Computed values

Calculations on Nb(Si) in strontium metasilicate (Pm-3m) (25% Nb substitution) with r²SCAN+SOC yield a total spin magnetic moment of the cell of 0.997 Bohr magnetons, a largest atomic spin magnetic moment of 0.754 Bohr magnetons and a largest orbital moment magnitude on any atom of 0.323 Bohr magnetons.